Compound, Space group, Method, Average spin splitting at the Fermi level (r2SCAN) [meV]
Pt2HgPb3, P-6m2, r2SCAN with spin-orbit coupling, 83
orthorhombic NiPdSi2, Pmc21, r2SCAN with spin-orbit coupling, 12